crystal & space group & functional & result \\
\hline
tetragonal Pd$_{4}$Ti & I4/m & PBEsol & elastic constant C33 249.3 GPa; elastic constant C44 99.38 GPa; Poisson's ratio (Hill average) 0.352; longitudinal speed of sound in a polycrystal 5.176 km/s; transverse speed of sound in a polycrystal 2.475 km/s; elastic Debye temperature 339.2 K \\
Sc3NiAl5 & P-62m & PBEsol & elastic constant C33 152.0 GPa; elastic constant C44 95.31 GPa; Poisson's ratio (Hill average) 0.211; longitudinal speed of sound in a polycrystal 7.356 km/s; transverse speed of sound in a polycrystal 4.452 km/s; elastic Debye temperature 566.5 K \\
SrPd4Bi2 & P42/mnm & PBEsol & elastic constant C33 162.7 GPa; elastic constant C44 37.80 GPa; Poisson's ratio (Hill average) 0.367; longitudinal speed of sound in a polycrystal 3.588 km/s; transverse speed of sound in a polycrystal 1.645 km/s; elastic Debye temperature 200.8 K \\
tetragonal RhMnZr$_{2}$ & P4/mmm & r2SCAN & elastic constant C33 309.0 GPa; elastic constant C44 55.13 GPa; Poisson's ratio (Hill average) 0.318; longitudinal speed of sound in a polycrystal 5.607 km/s; transverse speed of sound in a polycrystal 2.897 km/s; elastic Debye temperature 377.3 K \\
RuIr2Co & I-4m2 & PBEsol & elastic constant C33 575.7 GPa; elastic constant C44 256.8 GPa; Poisson's ratio (Hill average) 0.250 \\
tetragonal ordered Hf$_{0.5}$Ti$_{0.5}$TaGe & I4mm & r2SCAN & elastic constant C33 326.1 GPa; elastic constant C44 71.17 GPa; Poisson's ratio (Hill average) 0.322 \\
Sc3CoGa3Sn2 & P-62m & PBEsol & elastic constant C33 162.9 GPa; elastic constant C44 73.56 GPa; Poisson's ratio (Hill average) 0.245; longitudinal speed of sound in a polycrystal 4.976 km/s; transverse speed of sound in a polycrystal 2.890 km/s; elastic Debye temperature 361.0 K \\
rhombohedral Au$_{3}$Sc$_{4}$Ge & R-3m & PBEsol & elastic constant C33 148.2 GPa; elastic constant C44 3.57 GPa; Poisson's ratio (Hill average) 0.440 \\
hexagonal SnAuHf$_{4}$N$_{2}$ & P-6m2 & PBEsol & elastic constant C33 299.7 GPa; elastic constant C44 100.2 GPa; Poisson's ratio (Hill average) 0.286; longitudinal speed of sound in a polycrystal 4.632 km/s; transverse speed of sound in a polycrystal 2.536 km/s; elastic Debye temperature 334.8 K \\
CaMg2CdTe2Se2 & I4/mmm & r2SCAN & elastic constant C33 101.2 GPa; elastic constant C44 29.82 GPa; Poisson's ratio (Hill average) 0.254; longitudinal speed of sound in a polycrystal 4.420 km/s; transverse speed of sound in a polycrystal 2.539 km/s; elastic Debye temperature 284.7 K \\
Nb3Ru4Ga & R-3m & HSE06 & elastic constant C33 376.7 GPa; elastic constant C44 39.54 GPa; Poisson's ratio (Hill average) 0.388 \\
Ti4GeSi & P4/mcc & PBEsol & elastic constant C33 298.9 GPa; elastic constant C44 125.9 GPa; Poisson's ratio (Hill average) 0.213; longitudinal speed of sound in a polycrystal 7.320 km/s; transverse speed of sound in a polycrystal 4.421 km/s; elastic Debye temperature 584.1 K \\
Ta3Ag2 & I4/mmm & PBEsol & elastic constant C33 249.3 GPa; elastic constant C44 89.70 GPa; Poisson's ratio (Hill average) 0.321; longitudinal speed of sound in a polycrystal 4.362 km/s; transverse speed of sound in a polycrystal 2.242 km/s; elastic Debye temperature 289.7 K \\
rhombohedral Cu$_{3}$Ni & R-3m & HSE06 & elastic constant C33 236.3 GPa; elastic constant C44 32.24 GPa; Poisson's ratio (Hill average) 0.366; longitudinal speed of sound in a polycrystal 4.775 km/s; transverse speed of sound in a polycrystal 2.197 km/s; elastic Debye temperature 326.4 K \\
tetragonal PtFeTa$_{4}$ & P4/mcc & PBEsol & elastic constant C33 437.6 GPa; elastic constant C44 83.50 GPa; Poisson's ratio (Hill average) 0.350; longitudinal speed of sound in a polycrystal 4.599 km/s; transverse speed of sound in a polycrystal 2.210 km/s; elastic Debye temperature 292.0 K \\
tetragonal La$_{4}$CaN$_{4}$ & I4/m & PBEsol & elastic constant C33 171.6 GPa; elastic constant C44 50.09 GPa; Poisson's ratio (Hill average) 0.238; longitudinal speed of sound in a polycrystal 4.810 km/s; transverse speed of sound in a polycrystal 2.822 km/s; elastic Debye temperature 344.9 K \\